DFT results

r2SCAN+rVV10 shifted to the HSE06 gap predicts that Tl2Ca2USe6 [C2/m] has a principal refractive index at 589 nm (6° from a) of 2.77, a refractive index n for 589 nm light polarised almost normal to the a–b plane of 2.99 and a refractive index nb at 589 nm of 3.00.
r2SCAN+rVV10 shifted to the HSE06 gap predicts that Cs3AsO3S [P21/m, no. 11] has a refractive index nb at 589 nm of 1.79, an index of refraction at 589 nm for light polarized 48° from the c-axis of 1.79 and a principal refractive index at 589 nm (40° from a) of 1.89.
r2SCAN+rVV10 shifted to the HSE06 gap gives AuIn5Te8 [C2] an index of refraction at 589 nm for light polarized 31° from the c-axis of 3.48, a principal refractive index at 589 nm (31° from a) of 3.61 and a refractive index nb at 589 nm of 3.86.
r2SCAN+U+rVV10 shifted to the HSE06 gap gives LiTl2MnCl5 [Cmc21] a na(589 nm) of 2.03, a refractive index nb at 589 nm of 2.01 and a refractive index at 589 nm for light polarized along c of 1.99.
r2SCAN+rVV10 shifted to the HSE06 gap predicts that Tl4InBr7 [C2/m, no. 12] has a refractive index nb at 589 nm of 2.19, an index of refraction at 589 nm for light polarized 52° from the c-axis of 2.24 and a principal refractive index at 589 nm (23° from a) of 2.27.
r2SCAN+rVV10 shifted to the HSE06 gap predicts that NaLi2ICl6 [P1, no. 1] has an index of refraction at 589 nm for light polarized 53° from the c-axis of 1.62, a principal refractive index at 589 nm (25° from b) of 2.17 and an index of refraction at 589 nm for light polarized 41° from the c-axis of 2.27.
r2SCAN+U shifted to the HSE06 gap gives CaFe2O4-type CaCo2O4 a na(589 nm) of 2.41, a refractive index nb at 589 nm of 2.47 and a refractive index at 589 nm for light polarized along c of 2.43.
r2SCAN shifted to the HSE06 gap predicts that Cd2Si2AsP3 [C2, no. 5] has a principal refractive index at 589 nm (8° from a) of 3.47, a refractive index nb at 589 nm of 3.49 and a refractive index n for 589 nm light polarised almost normal to the a–b plane of 3.50.
r2SCAN shifted to the HSE06 gap + spin-orbit coupling predicts that Sr4Bi2O [I4/mmm] has a n⊥c (λ = 589 nm) of 3.20 and a refractive index at 589 nm for light polarized along c of 3.50.
r2SCAN+rVV10 shifted to the HSE06 gap gives C4H10N2O10Zn [C2/c, no. 15] a refractive index nb at 589 nm of 1.57, a principal refractive index at 589 nm (20° from a) of 1.62 and an index of refraction at 589 nm for light polarized 19° from the c-axis of 1.68.
r2SCAN shifted to the HSE06 gap gives Ca2TmPaO6 [R3, no. 146] a n⊥c (λ = 589 nm) of 1.92 and a refractive index at 589 nm for light polarized along c of 1.90.
r2SCAN+rVV10 shifted to the HSE06 gap gives ZnIn2Se4 [P3m1, no. 156] a n⊥c (λ = 589 nm) of 3.19 and a refractive index at 589 nm for light polarized along c of 4.01.
r2SCAN shifted to the HSE06 gap + spin-orbit coupling gives RbUO3I [P21/m, no. 11] a principal refractive index at 589 nm (15° from a) of 1.96, an index of refraction at 589 nm for light polarized 28° from the c-axis of 2.38 and a refractive index nb at 589 nm of 2.46.
r2SCAN+rVV10 shifted to the HSE06 gap predicts that C20H16N4O16Pr2 [P-1, no. 2] has a principal refractive index at 589 nm (40° from b) of 1.62, a principal refractive index at 589 nm (24° from a) of 1.87 and an index of refraction at 589 nm for light polarized 26° from the c-axis of 2.02.
r2SCAN shifted to the HSE06 gap gives Ca2ZnO3 [Cmc21, no. 36] a na(589 nm) of 1.85, a refractive index nb at 589 nm of 1.83 and a refractive index at 589 nm for light polarized along c of 1.82.
r2SCAN+U shifted to the HSE06 gap predicts that Fr3TiF6 [Immm, no. 71] has a na(589 nm) of 1.59, a refractive index nb at 589 nm of 1.59 and a refractive index at 589 nm for light polarized along c of 1.58.
r2SCAN shifted to the HSE06 gap predicts that Ba2Si5N8 [Pmn21, no. 31] has a na(589 nm) of 2.13, a refractive index nb at 589 nm of 2.15 and a refractive index at 589 nm for light polarized along c of 2.13.
r2SCAN+U shifted to the HSE06 gap gives KU(BO3)2 [R-3, no. 148] a n⊥c (λ = 589 nm) of 1.84 and a refractive index at 589 nm for light polarized along c of 1.69.
r2SCAN shifted to the HSE06 gap gives I2O5 [P21/c, no. 14] an index of refraction at 589 nm for light polarized 7° from the c-axis of 2.11, a refractive index nb at 589 nm of 2.21 and a n(589 nm) nearly ⊥ bc of 2.38.
r2SCAN shifted to the HSE06 gap gives Ba3PdSn2O9 [P-3m1, no. 164] a n⊥c (λ = 589 nm) of 2.71 and a refractive index at 589 nm for light polarized along c of 2.73.
r2SCAN+rVV10 shifted to the HSE06 gap gives BaScSe3 [C2/m] a principal refractive index at 589 nm (6° from a) of 2.68, a refractive index nb at 589 nm of 2.70 and a refractive index n for 589 nm light polarised almost normal to the a–b plane of 3.38.
r2SCAN+U shifted to the HSE06 gap predicts that CsCr2ThO8 [P-1, no. 2] has an index of refraction at 589 nm for light polarized 38° from the c-axis of 2.00, a principal refractive index at 589 nm (21° from a) of 2.17 and a principal refractive index at 589 nm (19° from b) of 2.34.
r2SCAN+rVV10 shifted to the HSE06 gap gives C16H32N4O8S2 [P-1, no. 2] a principal refractive index at 589 nm (28° from a) of 1.57, a principal refractive index at 589 nm (24° from b) of 1.77 and an index of refraction at 589 nm for light polarized 58° from the c-axis of 1.83.
r2SCAN+U+rVV10 shifted to the HSE06 gap predicts that UVCl6 [C2/m, no. 12] has a refractive index nb at 589 nm of 1.87, an index of refraction at 589 nm for light polarized 35° from the c-axis of 1.95 and a principal refractive index at 589 nm (53° from a) of 2.40.
r2SCAN shifted to the HSE06 gap predicts that MgGaRhO4 [Imma, no. 74] has a na(589 nm) of 2.17, a refractive index nb at 589 nm of 2.19 and a refractive index at 589 nm for light polarized along c of 2.15.
r2SCAN shifted to the HSE06 gap gives Sr2ZnInO5 [Cmc21] a na(589 nm) of 2.15, a refractive index nb at 589 nm of 2.94 and a refractive index at 589 nm for light polarized along c of 2.29.
r2SCAN+rVV10 shifted to the HSE06 gap gives Cs3RbCu2P2 [Pm, no. 6] a principal refractive index at 589 nm (27° from a) of 2.55, an index of refraction at 589 nm for light polarized 48° from the c-axis of 2.95 and a refractive index nb at 589 nm of 3.32.
r2SCAN shifted to the HSE06 gap gives TmVO4 [I41/a, no. 88] a n⊥c (λ = 589 nm) of 2.30 and a refractive index at 589 nm for light polarized along c of 2.15.
r2SCAN shifted to the HSE06 gap gives AmAsO4 [I41/a, no. 88] a n⊥c (λ = 589 nm) of 1.92 and a refractive index at 589 nm for light polarized along c of 1.93.
r2SCAN+U shifted to the HSE06 gap gives NiFeO(PO4) [Pnma, no. 62] a na(589 nm) of 2.07, a refractive index nb at 589 nm of 1.89 and a refractive index at 589 nm for light polarized along c of 1.92.
r2SCAN+rVV10 shifted to the HSE06 gap predicts that TlYHgS3 [Cmcm, no. 63] has a na(589 nm) of 2.74, a refractive index nb at 589 nm of 2.90 and a refractive index at 589 nm for light polarized along c of 3.05.
r2SCAN+U shifted to the HSE06 gap predicts that monoclinic V2O3 has a refractive index nb at 589 nm of 2.42, an index of refraction at 589 nm for light polarized 19° from the c-axis of 2.77 and a principal refractive index at 589 nm (52° from a) of 3.21.